Calculated properties

Calculations on benitoite-type KCdP3O9 with r²SCAN shifted to the HSE06 gap yield a threshold energy for direct absorption of 1 per micrometer of 7.34 eV, a computed onset energy in excess of the band gap Eg of 1.07 eV, a threshold energy for direct absorption of 10 per micrometer of 8.15 eV, a direct-transition absorption coefficient α(589 nm) of 0.00 per μm and a maximum theoretical PV efficiency for a 0.5-micrometer-thick absorber (direct absorption only) of 0.0 %.

Calculations on Cs4La3CeS8 (R-3m) with r²SCAN+rVV10 yield a Ce local moment of 1.00 Bohr magnetons.

Calculations on K2Cd3Ge2S8 (#5) with r²SCAN+rVV10 yield an n-type DOS effective mass of 0.31 mₑ, an effective density of states in the conduction band at 300 K of 4.3e+18 per cm³, an energy of the next conduction band above the lowest one of 1.12 eV, a hole mass of 1.1 mₑ, a mdh* of 0.98 mₑ and a valence band effective density of states Nv at 300 K of 2.4e+19 per cm³.

Calculations on Co14IrPt (P4/mmm) with r2SCAN yield an electron occupation of the 3d subshell per cobalt atom of 7.7, a mean energy of the filled cobalt 3d states measured from the Fermi level of -2.93 eV, an electron occupation of the 5d subshell per iridium atom of 8.2, a mean energy of the filled iridium 5d states measured from the Fermi level of -3.45 eV, an electron occupation of the 5d subshell per platinum atom of 9.1 and a mean energy of the filled platinum 5d states measured from the Fermi level of -4.27 eV.

Calculations on Ag3Zr3S8 (#166) with r2SCAN (remark: elastically unstable) yield an elastic tensor component C11 of 112 GPa, an elastic tensor component C12 of 59.8 GPa, an elastic tensor component C13 of 50.6 GPa, an elastic tensor component C33 of 96.5 GPa, an elastic tensor component C44 of -3.6 GPa and an elastic tensor component C14 of 9.3 GPa.

With r2SCAN, we obtain for CaIn2F8 (#12) a hole effective mass along b of 3.1 mₑ, a hole effective mass at 2 degrees from the direction perpendicular to the ab plane of 3.8 mₑ and a hole band mass in a direction inclined at 2° to [100] of 17 mₑ.

With r2SCAN, we obtain for LaRh5SbP2 (P4/mmm) a L* (CIELAB colour) of 75, a CIE 1976 a* coordinate of 0.00, a b* of 1 and a chroma in the CIE L*a*b* colour space of 1.

Calculations on Tl2BaMnBr6 (#14) with r²SCAN+U+rVV10 yield an occupied Mn 3d band center relative to the valence band maximum of -3.10 eV, an electron occupation of the 4p subshell per bromine atom of 5.6 and an occupied Br 4p band center relative to the valence band maximum of -1.58 eV.

Calculations on KI2 (#12) with r²SCAN+rVV10 yield an electric field gradient Vzz at K of 0.81 ×10²¹ V/m², a K quadrupolar asymmetry parameter ηQ of 0.28, a magnitude of the K quadrupole coupling constant of 1.18 MHz and a position of the highest-frequency peak in the potassium NQR spectrum of 0.596 MHz.

With r2SCAN, we obtain for MnFe2Sn3 (#65) a L* (CIELAB colour) of 78, a CIE 1976 a* coordinate of -2, a b* of 8 and a chroma in the CIE L*a*b* colour space of 8.

With r2SCAN, we obtain for ZnTeO4 (Pnc2) an electron occupation of the 3d subshell per zinc atom of 9.9, an occupied Zn 3d band center relative to the valence band maximum of -4.21 eV, an electron occupation of the 5s subshell per tellurium atom of 0.7, an occupied Te 5s band center relative to the valence band maximum of -10.32 eV, an electron occupation of the 5p subshell per tellurium atom of 1.3 and an occupied Te 5p band center relative to the valence band maximum of -6.21 eV.

With r²SCAN with spin–orbit coupling, we obtain for Rb3CuSe2 (R-3c) a VB spin splitting of 0.00 meV, a linear spin-splitting coefficient for holes of 0.00 eV Å, a spin-orbit-induced spin splitting in the conduction band of 0.00 meV and a conduction band spin splitting parameter αc of 0.00 eV Å.

With r²SCAN+rVV10, we obtain for La4CSb2 (#139) a reflectivity for light of wavelength 450 nm of 36 %, a reflectivity for light of wavelength 550 nm of 37 %, a reflectivity for light of wavelength 633 nm of 34 % and a reflectivity for light of wavelength 650 nm of 33 %.

Calculations on Pd5Bi (Cmme) with r2SCAN yield a σ_abs/V for a small spherical nanoparticle in water at λ = 400–700 nm of 18 μm²/μm³ and a σ_abs/V for a small spherical nanoparticle in water at λ = 700–1350 nm of 3.8 μm²/μm³.

With HSE06, we obtain for Rb2InCrBr6 (Fm-3m) a computed smallest direct gap of 0.67 eV.

With r²SCAN+rVV10, we obtain for Pb2TeI2 (#164) a magnitude of the I quadrupole coupling constant of 13.3 MHz and a position of the highest-frequency peak in the iodine NQR spectrum of 3.99 MHz.

Calculations on IrCu3 (#166) with r2SCAN yield a mean interband ε″ (800–2500 nm) of 35.

With HSE06, we obtain for KBaPuO4 (#107) a computed band gap of 2.73 eV.

Calculations on Rb3Ag2F6 (#139) with r2SCAN yield a σ_abs/V for a small spherical nanoparticle in water at λ = 400–700 nm of 2.5 μm²/μm³ and a σ_abs/V for a small spherical nanoparticle in water at λ = 700–1350 nm of 21 μm²/μm³.

With r²SCAN+rVV10 shifted to the HSE06 gap, we obtain for CaIrCl6 (C2/m) a long-wavelength index of refraction of 2.05, an electronic dielectric constant of 4.20, a real part of the complex refractive index at 589 nm of 2.07, a birefringence in the long-wavelength limit of 0.164, a Δn at 589 nm of 0.350 and a threshold energy for direct absorption of 1 per micrometer of 1.52 eV.

Calculations on MgHgS2 (#156) with r²SCAN shifted to the HSE06 gap yield an ordinary refractive index at 589 nm of 2.72 and an index of refraction along c at a wavelength of 589 nm of 3.28.

Calculations on CsErCdSe3 (#63) with r²SCAN+rVV10 yield an electron effective mass along the a axis of 0.26 mₑ, an electron effective mass me* along the c direction of 0.98 mₑ and an electron effective mass along [010] of 1.2 mₑ.

With r2SCAN, we obtain for RhPt3Bi4 (#10) an electric field gradient Vzz at Rh of -3.39 ×10²¹ V/m² and a Rh quadrupolar asymmetry parameter ηQ of 0.08.

With HSE06, we obtain for KTl2Rh3F12 (#166) a computed smallest direct gap of 3.25 eV, a computed Eg^SOC of 3.14 eV and a computed smallest same-k valence-to-conduction gap with SOC of 3.14 eV.